gas-phase dissociation Ti(NMe2)3(SMe)⁻ → Ti(NMe2)3⁻ + SMe by ωB97M-V//ωB97X-D3(BJ) (remark: not checked against measurements; a ground state's spin is unsure) => dissociation energy at 0 K 4.11 eV
gas-phase dissociation Co(EtCp)F⁻ → CoF⁻ + EtCp by ωB97M-V//ωB97X-D3(BJ) (remark: not checked against measurements) => dissociation energy at 0 K 3.26 eV
gas-phase dissociation SiMe(NMe2)2⁺ → SiMe(NMe2) + NMe2⁺ (rearranged) by ωB97M-V//ωB97X-D3(BJ) (remark: not checked against measurements) => dissociation energy at 0 K 2.85 eV
gas-phase dissociation Se(OH)(OtBu)⁻ → Se(OH) + OtBu⁻ by ωB97M-V//ωB97X-D3(BJ) (remark: not checked against measurements) => dissociation energy at 0 K 1.39 eV
the gas-phase dissociation LaCl3(thf)⁺ → LaCl2(thf)⁺ + Cl, thf: tetrahydrofuran by ωB97M-V//ωB97X-D3(BJ) (remark: not checked against measurements) => dissociation energy at 0 K 1.03 eV
gas-phase dissociation Co(SiH3)(CO)2⁺ (rearranged) → Co(SiH3)(CO)⁺ (rearranged) + CO by ωB97M-V//ωB97X-D3(BJ) (remark: not checked against measurements; spin-contaminated) => dissociation energy at 0 K 1.28 eV
gas-phase dissociation Se(NHMe)(NEtMe)⁻ (in loosely held pieces) → Se(NHMe) + NEtMe⁻ by ωB97M-V//ωB97X-D3(BJ) (remark: not checked against measurements; the ion is at best metastable) => dissociation energy at 0 K 1.11 eV
gas-phase dissociation Nb(SiMe3)F4⁻ → Nb(SiMe3)F3⁻ + F by ωB97M-V//ωB97X-D3(BJ) (remark: not checked against measurements) => dissociation energy at 0 K 5.69 eV
gas-phase dissociation MgCp(SiMe3)⁻ → MgCp⁻ + SiMe3 by ωB97M-V//ωB97X-D3(BJ) (remark: not checked against measurements; the ion is at best metastable) => dissociation energy at 0 K 1.48 eV
gas-phase dissociation Cr(CO)5(SMe2)⁻ (in loosely held pieces) → Cr(CO)5⁻ + Me2S by ωB97M-V//ωB97X-D3(BJ) (remark: not checked against measurements) => dissociation energy at 0 K 0.24 eV
gas-phase dissociation Te(tBu)Cl⁺ → Te(tBu)⁺ + Cl by ωB97M-V//ωB97X-D3(BJ) (remark: not checked against measurements) => dissociation energy at 0 K 2.71 eV
the gas-phase dissociation CoCl2(AsH3)⁻ (in loosely held pieces) → CoCl2⁻ + AsH3 by ωB97M-V//ωB97X-D3(BJ) (remark: not checked against measurements) => dissociation energy at 0 K 0.14 eV